{"formula": "monoclinic ZrO2", "sg": "P21/c", "case": "La on Zr's site, charge +1, spin 1, about C1 symmetry, nucleus: Zr with 7 O at 2.03 to 2.33 Å, 3.96 Å from the atom with the most spin", "xc": "DD-PBE0 on HSE06 geometries", "remark": "a lower, rearranged state exists; the isotropic part lacks core polarization", "⁹¹Zr dipolar hyperfine term T (A∥ = a_iso + 2T) [MHz]": -2.12}